Calculated properties

Q: What does rev-vdW-DF2 give for an ordered monolayer of the amine C8H19N (R-NH2 → RNH2*, R = octyl) on unfunctionalized RuO2(110) (packing density 3.4 molecules/nm², 2 per supercell) (remark: this kind of calculation missed its lab check; r2SCAN+rVV10's magnetism here may be an artefact; without spin, though the layer may be magnetic)?
A: The ML thickness (top atom of uncoated substrate to top atom of film, leaving out H) is 6.8 Å.

Q: What does rev-vdW-DF2 give for an ordered monolayer of the phosphonic acid C18H39O3P (R-PO(OH)2 → RPO3* + H2, R = octadecyl) on bare Ni(111) surface (packing density 4.81 molecules/nm², 1 per supercell) (remark: this kind of calculation missed its lab check)?
A: The ML thickness (top atom of uncoated substrate to top atom of film, leaving out H) is 21.3 Å.